Crystal	Space group	System	Functional	Result
NdIr2Cd	Pmma	-	DFT (PBEsol)	mean density of states in a window of roughly ±0.2 eV centred on EF 0.912 states/eV per atom
AlAu3O6	C2/m	uniaxial strain ε = -1% along [010]	DFT (PBEsol)	calculated minimum direct energy gap 1.065 eV
Nb4MoGe3	I4/mcm	-	PET-MAD-S 1.6 (machine-learned potential)	wavenumber of the lowest-lying optical phonon at the Brillouin zone centre (negative if imaginary) 101.1 cm^-1
Sc3Ir2Ag3	P-62m	-	MS-B86bl	E_form -0.52 eV/atom